ZrIrPdAl (F-43m) was studied in GGA-PBEsol, where its ΔHf equals -0.85 eV per atom.
Within AM05, AlGa5P2As4 (Cm) (remark: doubtful: it includes the strain energy of another functional's geometry) is found to have a ΔHf of -0.37 eV per atom.
Al6VTa (P4/mmm) was studied in r²SCAN, where its ΔHf equals -0.35 eV per atom.
Within PET-OMat-S (machine-learned potential), VNbSi (Pnma) is found to have a ΔHf of -0.65 eV per atom.